Re on Mo's site beside O on S's site in free-standing monolayer 2H-MoS2; HSE06 (remark: a hybrid suits the metal reservoir poorly; a lower bound, as the guest's own compounds aren't counted; not checked against measurements); formation energy when neutral (Mo-rich, with Re from hcp Re and O from O2 gas) -0.47 eV; formation energy when neutral (S-rich, with Re from hcp Re and O from O2 gas) -1.93 eV